Calculated properties

At the GGA-PBEsol level, CdPbSeTe (P3m1) shows an E_form of -0.31 eV/atom.

According to PET-OMat-S (machine-learned potential), trigonal Ga3Al2BP6 (P3m1, no. 156) (on the lattice of Ga3Al2BAs6) (remark: without LO-TO splitting) has a top zone-centre optical mode of 642 1/cm.

According to GGA-PBEsol, rhombohedral FrYSe2 (R-3m, no. 166) (-1.6% uniaxial strain along [11-20]) (remark: without LO-TO splitting) has a top zone-centre optical mode of 203 1/cm.

According to r2SCAN+SOC, B19 TiAu martensite (+1% biaxial strain in the (001) plane) (remark: doubtful: the average over energy may be far from the value at the Fermi level itself, and can even change the other way) has a density of electronic states g(E) within roughly 0.2 eV on either side of the Fermi level of 0.744 states/eV per atom.

According to HSE12, trigonal CaScCu2Al2 (P-3m1, no. 164) has a bulk elastic modulus of 62 GPa.

According to HSE, tetragonal MgLi2SbS4 (I-42m, no. 121) has a calculated E_g of 0.00 eV.

According to OFR2, ScHf5 (P-62m) has a density of electronic states g(E) within roughly 0.2 eV on either side of the Fermi level of 0.653 states/eV per atom.

At the PET-OMat-S (machine-learned potential) level, tetragonal RhNi4Al5 (P4/mmm, no. 123) shows a cell volume per atom of 12.3 A^3/atom.

At the GGA-PBEsol level, AgZr6Al (P4/mmm) shows an E_form of -0.18 eV/atom.

At the TM level, hexagonal HfTe (P-6m2, no. 187) (at 2 GPa) shows a cell volume per atom of 22.2 A^3/atom.

According to rev-vdW-DF2, Ag6Zn (C2/m) has a density of electronic states g(E) within roughly 0.2 eV on either side of the Fermi level of 0.281 states/eV per atom.

According to GGA-PBEsol, rock salt scandium monosulfide has a density of electronic states g(E) within roughly 0.4 eV on either side of the Fermi level of 0.518 states/eV per atom.